First-principles data

| Crystal | Space group | Functional | Resistivity times mean free path, ρλ (along c) [10⁻¹⁶ Ω m²] |
|---|---|---|---|
| YPdZnGa$_{2}$ | No. 119 | r²SCAN | 9.830 |